Q: What does r2SCAN+U give for KSrUCl6 (P-31c)?
A: The barycentre of the filled part of the Cl 3p band referenced to the valence band edge Ev is -4.04 eV.

Task: estimate the r2SCAN+U+rVV10 result for monoclinic CrSbBr6 (C2, #5).
Answer: barycentre of the filled part of the Br 4p band referenced to the valence band edge Ev -2.40 eV

Q: What does r2SCAN+rVV10 give for tetragonal CuTlSe (P4/nmm, #129)?
A: The barycentre of the filled part of the Se 4p band referenced to the valence band edge Ev is -3.75 eV.

Task: estimate the r2SCAN+rVV10 result for Ba2PtUS6 (I4/m).
Answer: barycentre of the filled part of the U 5f band referenced to the valence band edge Ev -1.32 eV, S 3p PDOS per atom integrated over occupied states 4.7 and barycentre of the filled part of the S 3p band referenced to the valence band edge Ev -2.37 eV

Task: estimate the r2SCAN+U result for trigonal NpAgLiCl6 (P-31c, #163).
Answer: barycentre of the filled part of the Cl 3p band referenced to the valence band edge Ev -2.26 eV

Task: estimate the r2SCAN+rVV10 result for C14H6Br2S4 (P21/c).
Answer: barycentre of the filled part of the Br 4p band referenced to the valence band edge Ev -3.83 eV

Task: estimate the r2SCAN+rVV10 result for K3SnSe3 (P21/c).
Answer: barycentre of the filled part of the Se 4p band referenced to the valence band edge Ev -1.42 eV

Task: estimate the r2SCAN meta-GGA result for TlAgSnS3 (Pnma).
Answer: barycentre of the filled part of the Sn 5s band referenced to the valence band edge Ev -8.31 eV, Sn 5p PDOS per atom integrated over occupied states 2.0, S 3p PDOS per atom integrated over occupied states 4.7 and barycentre of the filled part of the S 3p band referenced to the valence band edge Ev -2.84 eV

Task: estimate the r2SCAN+rVV10 result for cubic AlKCs2Cl6 (Fm-3m, #225).
Answer: barycentre of the filled part of the Cl 3p band referenced to the valence band edge Ev -1.26 eV

Task: estimate the r2SCAN meta-GGA result for monoclinic NbCoTlSe3 (P21/m, #11).
Answer: barycentre of the filled part of the Nb 4d band referenced to the valence band edge Ev -3.22 eV, Se 4p PDOS per atom integrated over occupied states 4.5 and barycentre of the filled part of the Se 4p band referenced to the valence band edge Ev -3.70 eV

Q: What does r2SCAN meta-GGA give for monoclinic ZrCoKS3 (P21/m, #11)?
A: The barycentre of the filled part of the S 3p band referenced to the valence band edge Ev is -3.62 eV.

Q: What does r2SCAN+rVV10 give for Rb2NaCmBr6 (Fm-3m)?
A: The barycentre of the filled part of the Br 4p band referenced to the valence band edge Ev is -1.26 eV.

Q: What does r2SCAN+rVV10 give for monoclinic AgTl2K3Br6 (C2/m, #12)?
A: The barycentre of the filled part of the Ag 4d band referenced to the valence band edge Ev is -1.59 eV, the Br 4p PDOS per atom integrated over occupied states is 5.6 and the barycentre of the filled part of the Br 4p band referenced to the valence band edge Ev is -1.56 eV.

Task: estimate the r2SCAN+rVV10 result for Cs2LiInAs2 (Ibam).
Answer: barycentre of the filled part of the As 4s band referenced to the valence band edge Ev -9.66 eV, As 4p PDOS per atom integrated over occupied states 4.3 and barycentre of the filled part of the As 4p band referenced to the valence band edge Ev -1.45 eV

Task: estimate the r2SCAN+rVV10 result for rhombohedral Ag3LuCl6 (R-3, #148).
Answer: barycentre of the filled part of the Cl 3p band referenced to the valence band edge Ev -2.79 eV

Q: What does r2SCAN+rVV10 give for CsInSnCl6 (P312)?
A: The barycentre of the filled part of the Sn 5s band referenced to the valence band edge Ev is -4.19 eV, the Sn 5p PDOS per atom integrated over occupied states is 1.3, the Cl 3p PDOS per atom integrated over occupied states is 5.5 and the barycentre of the filled part of the Cl 3p band referenced to the valence band edge Ev is -2.38 eV.

Q: What does r2SCAN+U+rVV10 give for tetragonal Sn2MnCl6 (P42/mnm, #136)?
A: The barycentre of the filled part of the Cl 3p band referenced to the valence band edge Ev is -3.00 eV.

Task: estimate the r2SCAN+rVV10 result for monoclinic In2TlKBr4 (P2/m, #10).
Answer: barycentre of the filled part of the In 5s band referenced to the valence band edge Ev -2.84 eV, In 5p PDOS per atom integrated over occupied states 0.8, Br 4p PDOS per atom integrated over occupied states 5.4 and barycentre of the filled part of the Br 4p band referenced to the valence band edge Ev -2.77 eV

Q: What does r2SCAN+rVV10 give for cubic IrTlCs2Br6 (Fm-3m, #225)?
A: The barycentre of the filled part of the Ir 5d band referenced to the valence band edge Ev is -1.87 eV, the Br 4p PDOS per atom integrated over occupied states is 5.4 and the barycentre of the filled part of the Br 4p band referenced to the valence band edge Ev is -2.38 eV.

Q: What does r2SCAN+U+rVV10 give for monoclinic CrTl3Rb3Br8 (C2/m, #12)?
A: The barycentre of the filled part of the Cr 3d band referenced to the valence band edge Ev is -1.77 eV, the Br 4p PDOS per atom integrated over occupied states is 5.6 and the barycentre of the filled part of the Br 4p band referenced to the valence band edge Ev is -2.57 eV.

Task: estimate the r2SCAN+rVV10 result for orthorhombic Sn4Se3S (Pmn21, #31).
Answer: barycentre of the filled part of the S 3p band referenced to the valence band edge Ev -3.57 eV

Task: estimate the r2SCAN meta-GGA result for monoclinic Ag2Tl2TeS4 (C2/m, #12).
Answer: barycentre of the filled part of the Te 5s band referenced to the valence band edge Ev -11.44 eV, Te 5p PDOS per atom integrated over occupied states 3.0, S 3p PDOS per atom integrated over occupied states 4.7 and barycentre of the filled part of the S 3p band referenced to the valence band edge Ev -2.56 eV

Q: What does r2SCAN+rVV10 give for monoclinic CuYBaTe3 (P21/m, #11)?
A: The barycentre of the filled part of the Te 5s band referenced to the valence band edge Ev is -11.04 eV, the Te 5p PDOS per atom integrated over occupied states is 4.9 and the barycentre of the filled part of the Te 5p band referenced to the valence band edge Ev is -2.67 eV.

Task: estimate the r2SCAN+rVV10 result for orthorhombic ThAgRbTe3 (Cmcm, #63).
Answer: barycentre of the filled part of the Th 5f band referenced to the valence band edge Ev -1.00 eV, Te 5s PDOS per atom integrated over occupied states 1.7, barycentre of the filled part of the Te 5s band referenced to the valence band edge Ev -10.30 eV, Te 5p PDOS per atom integrated over occupied states 4.6 and barycentre of the filled part of the Te 5p band referenced to the valence band edge Ev -1.79 eV